- bare Co(0001), O atom (bonded to S, and to Co of the surface) of intact adsorbed MeSO3H, coverage 1.19 per nm²: RPBE ΔSCF on r²SCAN+rVV10 geometries (remark: its lab check passed, but had no case like this; at best metastable, as a reacted form is lower) O 1s core-level binding energy (CLBE, Fermi-level reference, aligned to one measured peak) 532.13 eV
- amorphous SiO2 with 4.1 OH per nm², surface O atom (bonded to Si, and to Al of the adsorbate; 0.4 Å below the adsorbate-free surface's top heavy atom) beside the adsorbed product of the step O-H* + (O)2AlMe* → (O)3Al* + CH4 (earlier: AlMe3 monomer binds at O-H and loses Me as CH4, then the grafted group loses Me as CH4 to another O-H), coverage 0.69 per nm²: PBEsol ΔSCF on r²SCAN+rVV10 geometries (remark: its lab check passed, but had no case like this; one small patch, and a learned potential made the glass; the surface is metastable, as it has a lower form; the product may have lower forms) O 1s binding energy (referenced to the vacuum level of the adsorbate-free surface, calibrated to one measured line) 537.40 eV, ΔE_B(O 1s) relative to the substrate line -0.77 eV